Computed values

| Formula | Symmetry | Theory | Result | experiment |
|---|---|---|---|---|
| CaLuPt2P2 | P63/mmc | r2SCAN | crystal density 9.69 g cm⁻³; E_hull (compound itself excluded from the hull) 16 meV atom⁻¹; cohesive energy (E_coh) 5.44 eV/atom; N(E_F) 0.247 per eV per atom | - |
| nitronium nitrate (N2O5) | P63/mmc | r²SCAN+rVV10 | crystal density 2.27 g cm⁻³; E_hull (compound itself excluded from the hull) 32 meV atom⁻¹; cohesive energy (E_coh) 3.58 eV/atom | density = 2 g/cm³ (hexagonal, 291 K) |
| AcCu3Mn4O12 | Im-3 | r2SCAN | crystal density 6.97 g cm⁻³; E_hull (compound itself excluded from the hull) 15 meV atom⁻¹; cohesive energy (E_coh) 4.99 eV/atom; N(E_F) 0.20 per eV per atom | - |
| O6Sr2WZn | I4/m | r2SCAN | crystal density 6.92 g cm⁻³; E_hull (compound itself excluded from the hull) -11 meV atom⁻¹; cohesive energy (E_coh) 5.72 eV/atom | - |
| Lu2CoAl3 | P63/mmc | r2SCAN | crystal density 7.65 g cm⁻³; E_hull (compound itself excluded from the hull) -10 meV atom⁻¹; cohesive energy (E_coh) 4.53 eV/atom; N(E_F) 0.42 per eV per atom | - |
| B6GdSc2 | P6/mmm | r2SCAN | crystal density 5.27 g cm⁻³; cohesive energy (E_coh) 6.20 eV/atom; N(E_F) 0.33 per eV per atom | - |
| defect chalcopyrite Ga2MnS4 | - | PBE | crystal density 3.43 g cm⁻³; E_hull (compound itself excluded from the hull) -7 meV atom⁻¹; cohesive energy (E_coh) 3.72 eV/atom | Ga2MnS4 (α, C2/c): density = 3.6 g/cm³ (X-ray density) |
| C3FTl | R-3m | r²SCAN+rVV10 | crystal density 5.42 g cm⁻³; E_hull (compound itself excluded from the hull) 41 meV atom⁻¹; cohesive energy (E_coh) 5.99 eV/atom; N(E_F) 0.00 per eV per atom | - |
| RbFeZnAs2 | Cmme | r²SCAN+rVV10 | crystal density 5.12 g cm⁻³; cohesive energy (E_coh) 3.16 eV/atom | - |
| CaFe4Sb12 | Im-3 | r2SCAN | crystal density 7.36 g cm⁻³; E_hull (compound itself excluded from the hull) 47 meV atom⁻¹; cohesive energy (E_coh) 3.10 eV/atom; N(E_F) 0.25 per eV per atom | - |
| CaMnNi2O6 | C2 | r2SCAN | crystal density 4.43 g cm⁻³; E_hull (compound itself excluded from the hull) 16 meV atom⁻¹; cohesive energy (E_coh) 5.01 eV/atom | - |
| BaCo2O3(CO3) | P1 | r²SCAN+U | crystal density 4.85 g cm⁻³; E_hull (compound itself excluded from the hull) 87 meV atom⁻¹ | - |
| F8MnTh | Amm2 | r2SCAN | crystal density 4.68 g cm⁻³; E_hull (compound itself excluded from the hull) 38 meV atom⁻¹; cohesive energy (E_coh) 5.09 eV/atom | - |
| AgAuIr2O4 | R-3m | vdW-DF3-opt2 | crystal density 11.77 g cm⁻³; E_hull (compound itself excluded from the hull) 312 meV atom⁻¹ | - |
| Ag2MgNd | R-3m | PBEsol | crystal density 7.32 g cm⁻³; N(E_F) 0.88 per eV per atom | - |
| Nb3Tl | Pm-3n | r2SCAN | crystal density 10.63 g cm⁻³; E_hull (compound itself excluded from the hull) 137 meV atom⁻¹; cohesive energy (E_coh) 5.21 eV/atom; N(E_F) 1.41 per eV per atom | - |
| O8Pb4RaW | P-4n2 | r2SCAN | crystal density 7.83 g cm⁻³; E_hull (compound itself excluded from the hull) 47 meV atom⁻¹; cohesive energy (E_coh) 4.98 eV/atom | - |
| Ni10O16Si3 | R-3m | r²SCAN+U | crystal density 5.65 g cm⁻³; E_hull (compound itself excluded from the hull) -2 meV atom⁻¹ | - |
| Fe3Ni4V | I4/mmm | r²SCAN+rVV10 | crystal density 8.41 g cm⁻³; E_hull (compound itself excluded from the hull) 27 meV atom⁻¹; cohesive energy (E_coh) 5.04 eV/atom; N(E_F) 0.41 per eV per atom | - |
| BF4Na | I41/a | r2SCAN | crystal density 2.86 g cm⁻³; cohesive energy (E_coh) 4.93 eV/atom | BF4Na (ferruccite, Cmcm): density = 2.5 g/cm³ |
| GdAuPb | F-43m | r2SCAN | crystal density 11.65 g cm⁻³; E_hull (compound itself excluded from the hull) -103 meV atom⁻¹; cohesive energy (E_coh) 4.21 eV/atom; N(E_F) 0.02 per eV per atom | - |
| pyrite-type F2Ni | - | r²SCAN+U | crystal density 5.27 g cm⁻³; E_hull (compound itself excluded from the hull) 41 meV atom⁻¹ | F2Ni (tetragonal, P42/mnm): density = 4.7 g/cm³ |
| Al2MgSe4 | P3m1 | r2SCAN | crystal density 3.98 g cm⁻³; E_hull (compound itself excluded from the hull) 51 meV atom⁻¹; cohesive energy (E_coh) 3.83 eV/atom | - |
| SrZrO3 | Imma | r²SCAN+U | crystal density 5.41 g cm⁻³; E_hull (compound itself excluded from the hull) -34 meV atom⁻¹ | SrZrO3 (Pnma): density = 5.52 g/cm³ (theoretical (X-ray) density, alternative report) |
| AgF6Nb | P42/mcm | r2SCAN | crystal density 4.47 g cm⁻³; E_hull (compound itself excluded from the hull) -68 meV atom⁻¹; cohesive energy (E_coh) 4.68 eV/atom | - |
| WSi2N4 | P63/mmc | PBE | crystal density 6.13 g cm⁻³; cohesive energy (E_coh) 6.44 eV/atom | - |
| CaGaSn | P3m1 | r²SCAN+rVV10 | crystal density 4.93 g cm⁻³; cohesive energy (E_coh) 3.45 eV/atom; N(E_F) 0.329 per eV per atom | - |
| CsNi3Sn5 | R-3m | r2SCAN | crystal density 5.63 g cm⁻³; E_hull (compound itself excluded from the hull) 105 meV atom⁻¹; cohesive energy (E_coh) 3.58 eV/atom; N(E_F) 0.55 per eV per atom | - |
| Ga2Ir2LiNb2 | P-4m2 | r2SCAN | crystal density 10.65 g cm⁻³; cohesive energy (E_coh) 5.52 eV/atom; N(E_F) 0.85 per eV per atom | - |
| CoCs3O4 | I-42m | r²SCAN+U | crystal density 4.63 g cm⁻³ | - |
| AlInP2 | Pna21 | r2SCAN | crystal density 3.69 g cm⁻³; E_hull (compound itself excluded from the hull) 3 meV atom⁻¹; cohesive energy (E_coh) 3.75 eV/atom | - |
| Rb3KNa2P2 | P-3m1 | r²SCAN+rVV10 | crystal density 2.60 g cm⁻³; E_hull (compound itself excluded from the hull) 0 meV atom⁻¹; cohesive energy (E_coh) 1.98 eV/atom | - |